With r2SCAN+rVV10, we obtain for NaZn2InTe4 (space group I-4) an atomic volume of 32.3 Å3/atom.
Calculations on CaAg6Ge2 (space group P4/mmm) with r2SCAN+rVV10 yield an atomic volume of 18.7 Å3/atom.